r²SCAN+SOC run on Li3P7 [P2_12_12_1] finished: intrinsic Seebeck coefficient along the a axis at 900 K = 453 μV K⁻¹, Seebeck tensor component Sbb at 900 K without doping = -169 μV K⁻¹
r²SCAN+SOC run on In3SbS6 [P2_1/m] finished: zero-doping Seebeck coefficient at 900 K in the second most conductive principal direction = -347 μV K⁻¹
r²SCAN+SOC run on SrSb2 [P2_1/m] (remark: The undoped crystal's own electrons and holes change the coefficient by 10 μV/K or more up to 10¹⁹ per cm³ at 300 K, up to 10²⁰ at 600 K and up to 10²⁰ at 900 K, and the second set's often at heavier doping and lower temperature too. Those values, of which some even have their sign reversed, hang on the gap, and on giving electrons and holes the same relaxation time. r2SCAN usually makes a gap too narrow) finished: intrinsic Seebeck coefficient at room temperature = -4 μV K⁻¹
r²SCAN+SOC run on La2BiO5 [P2_1/c] (remark: The undoped crystal's own electrons and holes change the coefficient by 10 μV/K or more up to 10²⁰ per cm³ at 300 K, up to 10²⁰ at 600 K and up to 10²¹ at 900 K, and the second set's often at heavier doping and lower temperature too. Those values, of which some even have their sign reversed, hang on the gap, and on giving electrons and holes the same relaxation time. r2SCAN usually makes a gap too narrow. HSE06 gives these bands a gap of 0.11 eV) finished: intrinsic Seebeck coefficient at room temperature = -9 μV K⁻¹, intrinsic Seebeck coefficient at 600 K = -5 μV K⁻¹
HSE06+SOC run on C6H4Cu2N4S2 [P2_1/c] finished: intrinsic Seebeck coefficient at 900 K = 756 μV K⁻¹
HSE06+SOC run on ZrSn2Se4 [Pbam] finished: intrinsic Seebeck coefficient at 600 K = -1 μV K⁻¹
r²SCAN+SOC run on MgNi3B2 [P6_422] (remark: The undoped crystal's own electrons and holes change the coefficient by 10 μV/K or more up to 10²¹ per cm³ at 300 K, up to 10²¹ at 600 K and up to 10²¹ at 900 K, and the second set's often at heavier doping and lower temperature too. Those values hang on the overlap, and on giving electrons and holes the same relaxation time. r2SCAN can close a real gap) finished: intrinsic Seebeck coefficient along the a axis at 900 K = 8 μV K⁻¹
r²SCAN+SOC run on W2MoSe4S2 [P3m1] (remark: The undoped crystal's own electrons and holes change the coefficient by 10 μV/K or more up to 10¹⁸ per cm³ at 600 K and up to 10¹⁹ at 900 K, and the second set's often at heavier doping and lower temperature too. Those values, of which some even have their sign reversed, hang on the gap, and on giving electrons and holes the same relaxation time. r2SCAN usually makes a gap too narrow. HSE06 gives these bands a gap of 0.84 eV) finished: undoped c-axis Seebeck coefficient at room temperature = 1429 μV K⁻¹, undoped c-axis Seebeck coefficient at 600 K = 694 μV K⁻¹
HSE06+SOC run on AgPdRhO4 [Imma] finished: intrinsic Seebeck coefficient along the a axis at 600 K = -888 μV K⁻¹, intrinsic Seebeck coefficient along the a axis at 900 K = -605 μV K⁻¹, Seebeck tensor component Sbb at 600 K without doping = -610 μV K⁻¹, Seebeck tensor component Sbb at 900 K without doping = -378 μV K⁻¹, undoped c-axis Seebeck coefficient at 600 K = -404 μV K⁻¹, undoped c-axis Seebeck coefficient at 900 K = -254 μV K⁻¹
r²SCAN+SOC run on Bi4As2S3 [P-3m1] (remark: The undoped crystal's own electrons and holes change the coefficient by 10 μV/K or more up to 10¹⁹ per cm³ at 300 K, up to 10²⁰ at 600 K and up to 10²⁰ at 900 K, and the second set's often at heavier doping and lower temperature too. Those values hang on the gap, and on giving electrons and holes the same relaxation time. r2SCAN usually makes a gap too narrow. HSE06 gives these bands a gap of 0.10 eV) finished: intrinsic Seebeck coefficient along the a axis at 600 K = 19 μV K⁻¹, intrinsic Seebeck coefficient along the a axis at 900 K = -1 μV K⁻¹
HSE06+SOC run on Bi2MgS4 [C2/m] finished: zero-doping Seebeck coefficient at 900 K in the second most conductive principal direction = -63 μV K⁻¹, Seebeck coefficient S of the undoped material at 900 K along the principal axis of lowest conductivity = 55 μV K⁻¹
r²SCAN+SOC run on BaMg3Sn2 [C2/m] (remark: The undoped crystal's own electrons and holes change the coefficient by 10 μV/K or more up to 10²¹ per cm³ at 300 K, up to 10²¹ at 600 K and up to 10²¹ at 900 K, and the second set's often at heavier doping and lower temperature too. Those values hang on the overlap, and on giving electrons and holes the same relaxation time. r2SCAN can close a real gap. HSE06 gives these bands no gap) finished: intrinsic thermopower along the most conductive direction at room temperature = 12 μV K⁻¹, intrinsic thermopower along the most conductive direction at 600 K = 20 μV K⁻¹, zero-doping Seebeck coefficient at 600 K in the second most conductive principal direction = 9 μV K⁻¹, zero-doping Seebeck coefficient at 900 K in the second most conductive principal direction = 0 μV K⁻¹